Simulation summary

According to transition-state theory on RPBE with r²SCAN+rVV10's prefactor, a single Ir adatom at a B step (with a triangular microfacet), with Ti in every second site of its edge, of Ir(111) (remark: the same calculation in r2SCAN+rVV10 missed its lab check on barriers; the adatom is metastable, as it's lower once it enters or rearranges the surface; the added element's arrangement is assumed) has a Γ_edge per path for hops along the step foot at 25 °C of 0.041 s⁻¹, a Γ_edge per path for hops along the step foot at 100 °C of 21 s⁻¹, a Γ_edge per path for hops along the step foot at 250 °C of 25000 s⁻¹ and a Γ_edge per path for hops along the step foot at 400 °C of 1.3e+06 s⁻¹.
According to transition-state theory on PBEsol, a single Rh adatom at an A step (with a square microfacet), with Bi in every second site of its edge, of Rh(111) (remark: the same calculation in r2SCAN+rVV10 missed its lab check on barriers; the adatom is metastable, as it's lower once it enters or rearranges the surface; the added element's arrangement is assumed) has a Γ_edge per path for hops along the step foot at 25 °C of 26 s⁻¹, a Γ_edge per path for hops along the step foot at 100 °C of 4600 s⁻¹, a Γ_edge per path for hops along the step foot at 250 °C of 1.7e+06 s⁻¹ and a Γ_edge per path for hops along the step foot at 400 °C of 4.3e+07 s⁻¹.
At the transition-state theory on PBEsol with r²SCAN+rVV10's prefactor level, Ta/Cu(111) (single adatom, B step, triangular microfacet) (remark: the same calculation in r2SCAN+rVV10 missed its lab check on barriers; the adatom is metastable, as it's lower once it enters or rearranges the surface; functionals disagree on its spin) shows a Γ_edge per path for hops along the step foot at 25 °C of 1.6e+06 s⁻¹, a Γ_edge per path for hops along the step foot at 100 °C of 2.7e+07 s⁻¹, a Γ_edge per path for hops along the step foot at 250 °C of 6.6e+08 s⁻¹ and a Γ_edge per path for hops along the step foot at 400 °C of 3.9e+09 s⁻¹.
According to transition-state theory on RPBE with PBEsol's prefactor, an isolated Mo adatom at an Ti-alloyed close-packed step edge on Mo(110) (Ti in alternate edge sites) (remark: the same calculation in r2SCAN+rVV10 missed its lab check on barriers; the adatom is metastable, as it's lower once it enters or rearranges the surface; the added element's arrangement is assumed) has a Γ_edge per path for hops along the step foot at 25 °C of 3.4 s⁻¹, a Γ_edge per path for hops along the step foot at 100 °C of 820 s⁻¹, a Γ_edge per path for hops along the step foot at 250 °C of 430000 s⁻¹ and a Γ_edge per path for hops along the step foot at 400 °C of 1.4e+07 s⁻¹.
According to transition-state theory on r²SCAN+rVV10 with PBEsol's prefactor, a single Ru adatom at an A step (with a square microfacet), with Al in every third site of its edge, of Ru(0001) (remark: this method missed its lab check on barriers; the slab's magnetism may be an artefact; the added element's arrangement is assumed) has a Γ_edge per path for hops along the step foot at 25 °C of 2.1e-09 s⁻¹, a Γ_edge per path for hops along the step foot at 100 °C of 4.3e-05 s⁻¹, a Γ_edge per path for hops along the step foot at 250 °C of 3.4 s⁻¹ and a Γ_edge per path for hops along the step foot at 400 °C of 1800 s⁻¹.